Simulation summary

According to WC, an IrRu(10$\bar{1}$0) slab (#164) (t$_{film}$ = 9.4 Å) has a workfunction of 5.25 eV.

At the WC level, Nb incorporated on the Cu sublattice (NbCu) in stannite SnCdCu$_{2}$Se$_{4}$ (1 in every 8 substituted) (remark: doubtful: the moment doesn't fit the electron count, so bands are partly filled on this k-mesh) shows a total spin moment m$_{s}$ of the cell of 1.004 Bohr magnetons and a largest local spin magnetic moment μ$_{spin}$ of 0.598 Bohr magnetons.

According to vdW-DF-C09, Ge incorporated on the As sublattice (GeAs) (6-fold site) in BaAs$_{2}$O$_{6}$ (#15) (1 in every 8 substituted) (remark: doubtful: it includes the strain energy of another functional's geometry) has a ΔE$_{sub}$ of -0.09 eV.

At the HISS level, an ordered Sc$_{0.5}$In$_{0.5}$N(11$\bar{2}$0) slab (#156) (t$_{film}$ = 3.6 Å) shows an electron affinity of 2.62 eV.

According to rVV10, VTiN (#129) has a computed band gap E$_{g}$ of 0.00 eV.

According to DFT (r2SCAN), the (110) surface of YAg8 (I4/mmm) (12.4 Å film) has a mean distance to the closest neighbouring atom of 2.901 Å, a film thickness (nucleus to nucleus) of 10.61 Å and a minimum nearest-neighbour distance of 2.872 Å.

At the r2SCAN+rVV10 level, Al$_{5}$Ni$_{4}$Rh (#123) shows a computed band gap E$_{g}$ of 0.00 eV.

At the PET-OMat-S (machine-learned potential) level, CaMgLa4Se2S4 (Pm) shows a Voigt–Reuss–Hill shear modulus of 33.26 GPa, an aggregate Young's modulus Y (VRH) of 85.30 GPa, a highest phonon frequency at q = 0 for the cell used in the calculation of 272.1 cm-1, a mixing energy relative to CaMgLa$_{4}$S$_{6}$ and CaMgLa$_{4}$Se$_{6}$ in the P2/m structure of 13.20 meV/atom, a polycrystalline Poisson's ratio ν (Hill average) of 0.282 and a longitudinal sound velocity v$_{l}$ (polycrystalline) of 4.672 km/s.

At the DFT (PBEsol) level, neutral antisite vanadium on the Pt sublattice (site 1 of 4) in Pt$_{9}$Fe$_{2}$V (#123) (48-atom cell, chemical potentials of the pure elements) (remark: doubtful) shows a defect formation enthalpy ΔH$_{f}$ of -0.73 eV.

According to DFT (r2SCAN), La2Pd2Si3Ge (Amm2) has a mean atomic volume of 20.0 Å³ per atom.

According to hybrid DFT (HSE06), Sb substituting for Te (site 1 of 3) in WMoSTe3 (Cm) (1 in 12) has a computed HOMO-LUMO gap of 0.000 eV.

At the DFT (PBEsol) level, a SnAg$_{2}$(1 0 0) slab (#139) (t$_{film}$ = 3.6 Å) shows an E$_{surf}$ of 0.81 J m-2.

At the DD-RSH-CAM level, ordered Sr$_{0.5}$Ca$_{0.5}$Ga$_{2}$O$_{4}$ (#44) shows a computed largest E$_{g}$ near the Fermi energy of 6.691 eV and a computed HOMO-LUMO gap of 6.691 eV.

According to DFT (PBEsol), a NbTi(1 1 0) slab (#221) (t$_{film}$ = 4.6 Å) has a density of states within about 0.2 eV of the Fermi energy of 1.618 states/eV per atom.

At the r2SCAN+SOC level, a BiPd$_{4}$As$_{3}$(0 1 0) slab (#44) (t$_{film}$ = 6.0 Å) (remark: doubtful: it includes the strain energy of another functional's geometry) shows an E$_{surf}$ of 1.13 J m-2.

At the DFT (r2SCAN) level, Nb5Cr (Cmmm) shows a formation energy from the elements of 0.11 eV atom⁻¹.

At the hybrid DFT (HSE06) level, the (110) surface of Ga2SiS (I-42d) (7.8 Å film) shows an E$_{surf}$ of 0.70 J m-2.

According to SCAN+rVV10, CaMoSiO5 (C2/c) has a largest local spin magnetic moment μ$_{spin}$ of 1.738 Bohr magnetons.

At the PBEsol+DMFT level, Pb incorporated on the Cr sublattice (PbCr) in CrN (#139) (1 in every 16 substituted) shows a maximum PM-phase persistent d-shell moment of 2.844 Bohr magnetons and a largest instantaneous d-shell moment m$_{inst}$ of 3.060 Bohr magnetons.

According to SevenNet-0 (machine-learned potential), Ni$_{2}$Co$_{2}$Ir$_{4}$Al$_{5}$Sc$_{3}$ (#6) has a mean atomic volume of 14.1 Å³ per atom.

According to DFT (PBEsol), S substituting for N (next to 4 Hf) in LaCuHf2N4 (Cmcm) (1 in 16) (remark: doubtful: two programs disagree under PBEsol) has a ΔE$_{sub}$ of 0.24 eV.

According to DFT (PBEsol), Ag$_{4}$Cu$_{5}$ (#139) has a density of states within about 0.4 eV of the Fermi energy of 0.279 states/eV per atom.

At the HISS+SOC level, a neutral As-on-Sb antisite (site 3 of 3) in Ga3AsSb2 (Pmm2) (24-atom cell) shows a computed largest E$_{g}$ near the Fermi energy of 0.533 eV and a computed HOMO-LUMO gap of 0.533 eV.

According to hybrid DFT (HSE06), the (11-20) surface of MgLa2SnO6 (R-3) (11.4 Å film) has an ionization potential (IP) of 6.90 eV.